Calculated properties

Formula & System & Method & Remark & Adsorption energy for molecular (undissociated) adsorption, negative if favourable [eV] \\
\hline
amorphous HfO2 with 6.7 OH per nm² & HfCl4 adsorbed on a full inhibitor layer of ethanol (bound by EtOH + OH* → C2H5O* + H2O; 5.9 per nm²), less one molecule per cell,, 1.19 nm² cell & HSE06-D3(BJ)//r2SCAN+rVV10 & not checked against measurements; it binds more strongly between the inhibitors; one patch of a glass that a learned potential made & -0.82 \\
methyl-functionalized amorphous SiO2 (model of SiOCH) with 2.8 Si-CH3/nm² and 1.4 OH/nm² & (diisopropylamino)silane adsorbed, supercell area of 1.45 nm² & ωB97M-V//r2SCAN+rVV10 & not checked against measurements; one patch of a glass that a learned potential made; the slab may have a lower form & -0.80 \\
Cu2O(100) with 5.6×10¹⁴ cm⁻² bridging OH (copper native oxide model) & tetrakis(dimethylamido)molybdenum adsorbed, supercell area of 1.43 nm² & r2SCAN+rVV10 & not checked against measurements & -1.12 \\
amorphous Ta2O5 surface bearing 4.7 OH groups per nm² & HfCl4 adsorbed on a full inhibitor layer of butylphosphonic acid (bound by BuPO3H2 + OH* → PC4H10O3* + H2O; 4.7 per nm²), less one molecule per cell,, supercell area of 1.27 nm² & r2SCAN+rVV10 & not checked against measurements; includes a rearrangement of the surface; one patch of a glass that a learned potential made; the reference layer relaxed to a lower form; the slab has a lower form & -1.67 \\
bare TiN(100) surface & H2O adsorbed on a full inhibitor layer of acetylacetone (enol) (bound by Hacac → C5H7O2* + ½ H2; 3.4 per nm²), supercell area of 1.78 nm² & r2SCAN+rVV10 & this method missed its lab check on layers' densities and losses & -1.17 \\
hydrogen-terminated silicon (110) surface with one H atom on each topmost Si & aniline adsorbed, supercell area of 1.25 nm² & optB88-vdW//r2SCAN+rVV10 & not checked against measurements & -0.61 \\
bare Cu(111) & HfCl4 adsorbed on a full inhibitor layer of acetylacetone (enol) (bound by Hacac → C5H7O2* + ½ H2; 2.7 per nm²), 1.48 nm² cell & optB88-vdW//r2SCAN+rVV10 & not checked against measurements; the inhibitors move aside, over an unknown barrier & -1.86 \\
a-MoO3 with 4.1 OH/nm² (Mo native oxide model) & HfCl4 adsorbed on a full inhibitor layer of aniline (bound by aniline + OH* → C6H6N* + H2O; 2.7 per nm²), supercell area of 1.46 nm² & r2SCAN+rVV10 & not checked against measurements; one patch of a glass that a learned potential made & -1.19 \\
clean tungsten (110) surface & bis(tert-butylimido)bis(dimethylamido)molybdenum adsorbed on a full inhibitor layer of butanethiol (bound by BuSH → C4H9* + S* + ½ H2; 2.7 per nm²), less one molecule per cell,, supercell area of 1.48 nm² & rev-vdW-DF2//r2SCAN+rVV10 & not checked against measurements & -0.90 \\
bare Mo(110) & (cyclopentadienyl)tris(dimethylamido)hafnium adsorbed, 1.12 nm² cell & RPBE//r2SCAN+rVV10 & not checked against measurements & 0.36 \\
bare Ru(0001) & bis(ethylcyclopentadienyl)ruthenium adsorbed on a full inhibitor layer of acetic acid (bound by AcOH → C2H3O2* + ½ H2; 7.6 per nm²), 1.57 nm² cell & rev-vdW-DF2//r2SCAN+rVV10 & not checked against measurements & -0.42 \\
clean (001) surface of C54-type TiSi2 & tetrakis(dimethylamido)hafnium adsorbed on a full inhibitor layer of (dimethylamino)trimethylsilane (bound by SiMe3(NMe2) → SiC3H9* + C2H6N*; 1.3 per nm²), less one molecule per cell,, supercell area of 1.57 nm² & optB88-vdW//r2SCAN+rVV10 & not checked against measurements; the inhibitors move aside, over an unknown barrier; the slab has a lower form & -2.83 \\
amorphous TiO2 with 4.1 OH per nm² & MoCl5 adsorbed on a full inhibitor layer of acetic acid (bound by AcOH + OH* → C2H3O2* + H2O; 4.1 per nm²), less one molecule per cell,, 1.46 nm² cell & optB88-vdW//r2SCAN+rVV10 & not checked against measurements; one patch of a glass that a learned potential made & -1.25 \\
model native oxide of W: a-WO3, 4.1 OH nm⁻² & bis(tert-butylimido)bis(dimethylamido)molybdenum adsorbed, supercell area of 1.46 nm² & r2SCAN+rVV10 & not checked against measurements; one patch of a glass that a learned potential made & -1.53 \\
amorphous Al2O3 surface bearing 7.2 OH groups per nm² & MoO2Cl2 adsorbed on a full inhibitor layer of CF3C2H4SH (bound by CF3C2H4SH + OH* → C3H4SF3* + H2O; 2.7 per nm²), supercell area of 1.11 nm² & HSE06-D3(BJ)//r2SCAN+rVV10 & not checked against measurements; one patch of a glass that a learned potential made; the slab has a lower form & -1.49 \\
a-Si3N4 with an areal density of 4.3 per nm² for NH2 and 4.3 per nm² for NH & tricarbonyl(trimethylenemethane)ruthenium adsorbed on a full inhibitor layer of acetylacetone (enol) (bound by Hacac + NH2* → C5H7O2* + NH3; 3.4 per nm²), supercell area of 1.16 nm² & HSE06-D3(BJ)//r2SCAN+rVV10 & not checked against measurements; one patch of a glass that a learned potential made; the slab has a lower form & -0.50 \\
clean cobalt (0001) surface & tricarbonyl(trimethylenemethane)ruthenium adsorbed on a full inhibitor layer of (dimethylamino)trimethylsilane (bound by SiMe3(NMe2) → SiC5H14N* + ½ H2; 2.0 per nm²), less one molecule per cell,, supercell area of 1.47 nm² & optB88-vdW//r2SCAN+rVV10 & not checked against measurements & -2.83 \\
bare NiSi(010), in the setting Pnma, whose b is the shortest axis & HfCl4 adsorbed on a full inhibitor layer of (dimethylamino)trimethylsilane (bound by SiMe3(NMe2) → SiC5H14N* + ½ H2; 0.9 per nm²), 1.13 nm² cell & rev-vdW-DF2//r2SCAN+rVV10 & not checked against measurements; the slab has a lower form & -1.39 \\
clean Si0.5Ge0.5(100)-p(2×2) with buckled dimers & Si2H6 adsorbed, supercell area of 1.22 nm² & optB88-vdW//r2SCAN+rVV10 & not checked against measurements; one random arrangement of the alloy & -0.61 \\
monoclinic ZrO2(-111), hydroxylated (4.5 bridging OH per nm²) & HfCl4 adsorbed on a full inhibitor layer of butanal (bound by butanal + H* → C4H9O*; 3.0 per nm²), less one molecule per cell,, supercell area of 1.33 nm² & ωB97M-V//r2SCAN+rVV10 & not checked against measurements; includes a rearrangement of the surface & -3.28 \\